Computed values

According to r²SCAN+rVV10, the (112) surface of Al2Ge7Se in I-4m2 has a surface energy of 1.07 J/m².

At the r²SCAN+rVV10 level, a tetragonal Mg4Cd3ZnTe8(110) slab in P-4 shows a surface energy of 0.43 J/m².